Relaxed structures from a DFT study of atomic H adsorbed on Rh(211) precovered with 2.8 CH2CHCH2 per nm²

They can include metastable forms and reference structures, such as a clean host or a free molecule. Learned potentials proposed many of the starting structures, and made any amorphous part.

A slab (C9H16Rh72), relaxed in rev-vdW-DF2 with the first 36 atoms held:
97
Lattice="10.4379 0 0 -2.0876 10.227 0 0 0 25" pbc="T T F"
Rh 9.394 0.852 6
Rh 7.307 2.557 6
Rh 5.219 4.261 6
Rh 3.131 5.966 6
Rh 1.044 7.67 6
Rh -1.044 9.375 6
Rh 3.479 0 6.778
Rh 1.392 1.704 6.778
Rh -0.696 3.409 6.778
Rh 7.654 5.114 6.778
Rh 5.567 6.818 6.778
Rh 3.479 8.523 6.778
Rh 5.915 0.852 7.556
Rh 3.827 2.557 7.556
Rh 1.74 4.261 7.556
Rh -0.348 5.966 7.556
Rh 8.002 7.67 7.556
Rh 5.915 9.375 7.556
Rh 0 0 8.334
Rh 8.35 1.704 8.334
Rh 6.263 3.409 8.334
Rh 4.175 5.114 8.334
Rh 2.088 6.818 8.334
Rh 0 8.523 8.334
Rh 2.436 0.852 9.112
Rh 0.348 2.557 9.112
Rh 8.698 4.261 9.112
Rh 6.611 5.966 9.112
Rh 4.523 7.67 9.112
Rh 2.436 9.375 9.112
Rh 6.959 0 9.89
Rh 4.871 1.704 9.89
Rh 2.783 3.409 9.89
Rh 0.696 5.114 9.89
Rh -1.392 6.818 9.89
Rh 6.959 8.523 9.89
Rh 9.383 0.843 10.643
Rh 7.291 2.543 10.65
Rh -1.056 9.36 10.647
Rh 5.202 4.246 10.659
Rh 3.116 5.95 10.661
Rh 1.032 7.652 10.654
Rh 1.376 1.686 11.408
Rh 9.723 3.399 11.402
Rh 7.639 5.099 11.402
Rh 5.547 6.799 11.411
Rh 3.469 8.511 11.406
Rh 1.375 10.215 11.4
Rh 5.908 0.868 12.184
Rh 3.838 2.557 12.224
Rh 1.736 4.267 12.197
Rh -0.347 5.967 12.234
Rh 8.016 7.67 12.189
Rh 5.932 9.384 12.206
Rh 8.347 1.706 13.017
Rh 6.264 3.418 13.026
Rh 0.011 8.534 13.003
Rh 8.34 10.223 13.019
Rh 4.179 5.08 13.062
Rh 2.067 6.835 13.05
Rh 2.414 0.839 13.701
Rh 0.315 2.528 13.684
Rh 8.66 4.252 13.697
Rh 6.615 5.952 13.702
Rh 4.532 7.693 13.736
Rh 2.415 9.384 13.697
H 3.404 6.308 14.208
Rh 4.826 10.214 14.438
Rh 4.847 1.674 14.504
Rh 2.684 3.344 14.464
Rh 0.621 5.03 14.495
Rh -1.372 6.853 14.479
Rh 6.917 8.474 14.457
H -0.242 8.851 15.928
C -0.651 7.871 16.201
C 7.142 0.8 16.34
H 8.156 1.213 16.413
C 6.062 1.769 16.377
H 6.335 2.831 16.379
C 2.623 4.031 16.441
C 7.497 8.913 16.409
H 7.958 9.91 16.381
C 1.542 5.003 16.485
C 8.401 7.794 16.512
C 4.715 1.406 16.628
C 0.182 4.605 16.555
H 1.811 6.055 16.641
H -0.044 3.542 16.683
H 3.623 4.422 16.672
H 0.049 7.222 16.728
H 4.491 0.36 16.864
H 2.387 3.09 16.96
H -0.577 5.279 16.953
H 8.026 6.901 17.024
H 6.595 8.853 17.026
H 4.896 10.138 16.968
H 4.042 2.133 17.073

A slab (C9H16Rh72), relaxed in rev-vdW-DF2 with the first 36 atoms held:
97
Lattice="10.4379 0 0 -2.0876 10.227 0 0 0 25" pbc="T T F"
Rh 9.394 0.852 6
Rh 7.307 2.557 6
Rh 5.219 4.261 6
Rh 3.131 5.966 6
Rh 1.044 7.67 6
Rh -1.044 9.375 6
Rh 3.479 0 6.778
Rh 1.392 1.704 6.778
Rh -0.696 3.409 6.778
Rh 7.654 5.114 6.778
Rh 5.567 6.818 6.778
Rh 3.479 8.523 6.778
Rh 5.915 0.852 7.556
Rh 3.827 2.557 7.556
Rh 1.74 4.261 7.556
Rh -0.348 5.966 7.556
Rh 8.002 7.67 7.556
Rh 5.915 9.375 7.556
Rh 0 0 8.334
Rh 8.35 1.704 8.334
Rh 6.263 3.409 8.334
Rh 4.175 5.114 8.334
Rh 2.088 6.818 8.334
Rh 0 8.523 8.334
Rh 2.436 0.852 9.112
Rh 0.348 2.557 9.112
Rh 8.698 4.261 9.112
Rh 6.611 5.966 9.112
Rh 4.523 7.67 9.112
Rh 2.436 9.375 9.112
Rh 6.959 0 9.89
Rh 4.871 1.704 9.89
Rh 2.783 3.409 9.89
Rh 0.696 5.114 9.89
Rh -1.392 6.818 9.89
Rh 6.959 8.523 9.89
Rh 9.382 0.843 10.643
Rh 7.291 2.543 10.65
Rh -1.056 9.36 10.647
Rh 5.202 4.246 10.659
Rh 3.116 5.95 10.661
Rh 1.032 7.652 10.654
Rh 1.375 1.686 11.408
Rh 9.723 3.4 11.401
Rh 7.639 5.1 11.402
Rh 5.547 6.799 11.411
Rh 3.469 8.511 11.406
Rh 1.375 10.214 11.399
Rh 5.908 0.867 12.184
Rh 3.838 2.557 12.224
Rh 1.735 4.267 12.197
Rh -0.348 5.967 12.235
Rh 8.015 7.67 12.189
Rh 5.932 9.384 12.206
Rh 8.346 1.706 13.018
Rh 6.264 3.418 13.027
Rh 0.011 8.534 13.003
Rh 8.34 10.223 13.018
Rh 4.179 5.08 13.062
Rh 2.067 6.835 13.05
Rh 2.413 0.839 13.7
Rh 0.314 2.529 13.684
Rh 8.66 4.252 13.697
Rh 6.615 5.953 13.702
Rh 4.532 7.694 13.736
Rh 2.415 9.382 13.696
H 3.404 6.309 14.207
Rh 4.824 10.215 14.438
Rh 4.843 1.67 14.504
Rh 2.684 3.345 14.463
Rh 0.621 5.03 14.496
Rh -1.373 6.854 14.479
Rh 6.917 8.477 14.458
H -0.242 8.851 15.927
C -0.658 7.875 16.201
C 7.12 0.805 16.342
H 8.128 1.231 16.42
C 6.026 1.758 16.389
H 6.282 2.824 16.415
C 2.632 4.04 16.438
C 7.498 8.936 16.405
H 7.964 9.929 16.367
C 1.55 5.011 16.483
C 8.392 7.809 16.511
C 4.683 1.368 16.623
C 0.19 4.61 16.558
H 1.816 6.063 16.636
H -0.033 3.546 16.688
H 3.633 4.431 16.664
H 0.036 7.224 16.733
H 4.474 0.315 16.84
H 2.398 3.101 16.962
H -0.57 5.281 16.958
H 8.01 6.921 17.026
H 6.598 8.886 17.024
H 4.886 10.136 16.964
H 3.992 2.077 17.069

A slab (C9H16Rh72), relaxed in rev-vdW-DF2 with the first 36 atoms held:
97
Lattice="10.4379 0 0 -2.0876 10.227 0 0 0 25" pbc="T T F"
Rh 9.394 0.852 6
Rh 7.307 2.557 6
Rh 5.219 4.261 6
Rh 3.131 5.966 6
Rh 1.044 7.67 6
Rh -1.044 9.375 6
Rh 3.479 0 6.778
Rh 1.392 1.704 6.778
Rh -0.696 3.409 6.778
Rh 7.654 5.114 6.778
Rh 5.567 6.818 6.778
Rh 3.479 8.523 6.778
Rh 5.915 0.852 7.556
Rh 3.827 2.557 7.556
Rh 1.74 4.261 7.556
Rh -0.348 5.966 7.556
Rh 8.002 7.67 7.556
Rh 5.915 9.375 7.556
Rh 0 0 8.334
Rh 8.35 1.704 8.334
Rh 6.263 3.409 8.334
Rh 4.175 5.114 8.334
Rh 2.088 6.818 8.334
Rh 0 8.523 8.334
Rh 2.436 0.852 9.112
Rh 0.348 2.557 9.112
Rh 8.698 4.261 9.112
Rh 6.611 5.966 9.112
Rh 4.523 7.67 9.112
Rh 2.436 9.375 9.112
Rh 6.959 0 9.89
Rh 4.871 1.704 9.89
Rh 2.783 3.409 9.89
Rh 0.696 5.114 9.89
Rh -1.392 6.818 9.89
Rh 6.959 8.523 9.89
Rh 9.377 0.84 10.65
Rh 3.118 5.95 10.65
Rh 1.035 7.656 10.648
Rh -1.057 9.36 10.647
Rh 7.291 2.543 10.66
Rh 5.206 4.244 10.659
Rh 1.372 1.688 11.405
Rh 9.72 3.399 11.41
Rh 7.643 5.098 11.409
Rh 5.553 6.799 11.402
Rh 3.468 8.51 11.398
Rh 1.372 10.216 11.399
Rh 5.906 0.858 12.189
Rh 3.841 2.555 12.221
Rh 1.742 4.272 12.188
Rh -0.346 5.97 12.234
Rh 8.012 7.673 12.191
Rh 5.926 9.384 12.21
Rh 4.168 5.116 13.026
Rh 2.097 6.823 13.02
Rh 0.01 8.525 12.999
Rh 8.344 10.226 13.021
Rh 8.358 1.679 13.055
Rh 6.231 3.423 13.054
Rh 2.401 0.842 13.695
Rh 0.343 2.54 13.697
Rh 8.687 4.286 13.734
Rh 6.59 5.971 13.703
Rh 4.509 7.66 13.703
Rh 2.413 9.344 13.679
H 7.57 2.899 14.208
Rh 2.724 3.385 14.446
Rh 4.801 1.611 14.503
Rh 0.673 5.066 14.488
Rh -1.381 6.859 14.48
Rh 6.902 8.483 14.46
Rh 4.793 10.175 14.456
H -0.256 8.873 15.905
C -0.678 7.902 16.19
C 2.883 4.278 16.333
H 7.961 9.977 16.333
C 6.904 0.682 16.414
H 3.864 4.768 16.391
C 1.732 5.169 16.407
C 7.487 8.987 16.394
C 5.758 1.579 16.485
H 1.93 6.244 16.492
C 8.371 7.853 16.504
C 4.427 1.095 16.558
H 7.882 1.15 16.581
C 0.41 4.681 16.585
H 4.27 0.016 16.659
H 5.949 2.645 16.658
H 0.01 7.255 16.734
H 0.267 3.609 16.757
H 3.639 1.711 16.985
H 2.804 3.394 16.983
H -0.37 5.314 17.007
H 7.985 6.972 17.028
H 6.593 8.957 17.023
H 4.688 9.964 16.966

A slab (C9H16Rh72), relaxed in rev-vdW-DF2 with the first 36 atoms held:
97
Lattice="10.4379 0 0 -2.0876 10.227 0 0 0 25" pbc="T T F"
Rh 9.394 0.852 6
Rh 7.307 2.557 6
Rh 5.219 4.261 6
Rh 3.131 5.966 6
Rh 1.044 7.67 6
Rh -1.044 9.375 6
Rh 3.479 0 6.778
Rh 1.392 1.704 6.778
Rh -0.696 3.409 6.778
Rh 7.654 5.114 6.778
Rh 5.567 6.818 6.778
Rh 3.479 8.523 6.778
Rh 5.915 0.852 7.556
Rh 3.827 2.557 7.556
Rh 1.74 4.261 7.556
Rh -0.348 5.966 7.556
Rh 8.002 7.67 7.556
Rh 5.915 9.375 7.556
Rh 0 0 8.334
Rh 8.35 1.704 8.334
Rh 6.263 3.409 8.334
Rh 4.175 5.114 8.334
Rh 2.088 6.818 8.334
Rh 0 8.523 8.334
Rh 2.436 0.852 9.112
Rh 0.348 2.557 9.112
Rh 8.698 4.261 9.112
Rh 6.611 5.966 9.112
Rh 4.523 7.67 9.112
Rh 2.436 9.375 9.112
Rh 6.959 0 9.89
Rh 4.871 1.704 9.89
Rh 2.783 3.409 9.89
Rh 0.696 5.114 9.89
Rh -1.392 6.818 9.89
Rh 6.959 8.523 9.89
Rh 5.205 4.246 10.649
Rh 1.029 7.654 10.65
Rh 9.378 0.836 10.654
Rh 7.29 2.539 10.656
Rh 3.118 5.947 10.655
Rh -1.06 9.361 10.651
Rh 1.37 1.692 11.404
Rh 9.729 3.392 11.409
Rh 7.64 5.094 11.402
Rh 5.556 6.809 11.397
Rh 3.461 8.509 11.4
Rh 1.376 10.211 11.407
Rh 5.925 0.851 12.22
Rh 3.828 2.569 12.188
Rh 1.738 4.26 12.24
Rh -0.34 5.968 12.195
Rh 8.014 7.679 12.211
Rh 5.908 9.388 12.195
Rh 10.434 0 13.034
Rh 8.356 1.723 13.042
Rh 6.253 3.417 13.023
Rh 4.185 5.113 13.021
Rh 2.099 6.823 13.005
Rh -0.013 8.523 13.022
Rh 2.415 0.837 13.693
Rh 0.327 2.556 13.709
Rh 8.689 4.265 13.701
Rh 6.598 5.96 13.701
Rh 4.513 7.638 13.674
Rh 2.402 9.368 13.691
Rh 4.806 1.68 14.444
Rh 2.749 3.351 14.496
Rh 0.708 5.146 14.481
Rh 8.99 6.781 14.461
Rh 6.896 8.486 14.466
Rh 4.798 10.133 14.544
H 7.861 1.425 14.637
H 1.824 7.15 15.921
C 1.397 6.179 16.199
H -0.393 8.263 16.346
C 4.972 2.514 16.352
H 5.952 3.003 16.42
C 3.823 3.409 16.422
C -0.871 7.275 16.401
H 4.029 4.483 16.512
C 0.006 6.136 16.507
H 4.123 8.3 16.483
C 6.755 9.038 16.481
C 4.261 9.387 16.504
C 2.495 2.937 16.588
C 5.579 9.898 16.591
H 2.08 5.528 16.747
H 2.337 1.866 16.751
H 7.705 9.514 16.759
H 7.814 0.698 16.94
H 6.628 8.039 16.93
H 3.424 9.944 16.923
H 4.893 1.62 16.988
H 1.722 3.577 17.016
H -0.387 5.254 17.025
H 8.67 7.246 17.026
